formula & space group & system & theory & computed Eg (direct) [eV] \\
\hline
LuScCu2O2Se2 & P4mm, No. 99 & at 5 GPa & PBEsol & 1.448 \\
Ca3Sc2O6 & I4/mmm & on the lattice of Ca3Ga2O6 & HSE06 & 4.515 \\